Simulation summary

Tl2Pt2O7 (Fd-3m) | Meep, on r²SCAN with the gap of HSE06 | 365 nm extinction ratio as a wire-grid polarizer 11.1 dB | wire-grid polarizer transmittance at 365 nm 79 %
BaBiCa (#129) | Meep, on r²SCAN+rVV10 | 365 nm extinction ratio as a wire-grid polarizer 27.9 dB | wire-grid polarizer transmittance at 365 nm 65 %
BFeW (#62) | Meep, on r²SCAN | 365 nm extinction ratio as a wire-grid polarizer 35.9 dB | wire-grid polarizer transmittance at 365 nm 65 %
AsHf$_{6}$Sn$_{2}$ (#189), gap: HSE06, wavelength: 365, period: 100, width: 30, height: 250 | Meep, on r²SCAN | 365 nm extinction ratio as a wire-grid polarizer 48.6 dB | wire-grid polarizer transmittance at 365 nm 53 %
FeIrO$_{6}$Sr (#149) | Meep, on r²SCAN with the gap of HSE06 | 365 nm extinction ratio as a wire-grid polarizer 12.9 dB | wire-grid polarizer transmittance at 365 nm 73 %
Li$_{2}$Sr$_{2}$Zn (#71) | Meep, on r²SCAN+rVV10 | 365 nm extinction ratio as a wire-grid polarizer 7.5 dB | wire-grid polarizer transmittance at 365 nm 49 %
B$_{6}$CaW$_{2}$ (#71), gap: HSE06, wavelength: 365, period: 100, width: 30, height: 150 | Meep, on PBEsol | 365 nm extinction ratio as a wire-grid polarizer 25.5 dB | wire-grid polarizer transmittance at 365 nm 66 %
Sc2O (I41/amd) | Meep, on r²SCAN | 365 nm extinction ratio as a wire-grid polarizer 17.1 dB | wire-grid polarizer transmittance at 365 nm 62 %
AlCoFe$_{2}$ (#129) | Meep, on r²SCAN | 365 nm extinction ratio as a wire-grid polarizer 27.7 dB | wire-grid polarizer transmittance at 365 nm 67 %
Ru3IrO8 (Immm) | Meep, on r²SCAN | 365 nm extinction ratio as a wire-grid polarizer 15.3 dB | wire-grid polarizer transmittance at 365 nm 71 %
Sb$_{2}$SrZn (#62) | Meep, on r²SCAN | 365 nm extinction ratio as a wire-grid polarizer 35.3 dB | wire-grid polarizer transmittance at 365 nm 64 %
chalcopyrite CuInTe$_{2}$ | Meep, on r²SCAN+rVV10 with the gap of HSE06 | 365 nm extinction ratio as a wire-grid polarizer 17.6 dB | wire-grid polarizer transmittance at 365 nm 72 %